Task: estimate the SevenNet-0 (machine-learned potential) result for Al2BrP [P4/mmm, tetragonal].
Answer: elastic constant C11 71.19 GPa, elastic constant C12 99.45 GPa, elastic constant C13 70.10 GPa, elastic constant C33 107.8 GPa and elastic constant C44 -18.70 GPa

Q: What does PET-OMat-S (machine-learned potential) give for Ge2WZr [P-6m2, hexagonal] (remark: doubtful: the cell is unstable against strain in DFT)?
A: The elastic constant C11 is 128.1 GPa, the elastic constant C12 is 170.7 GPa, the elastic constant C13 is 112.6 GPa, the elastic constant C33 is 163.6 GPa and the elastic constant C44 is 79.81 GPa.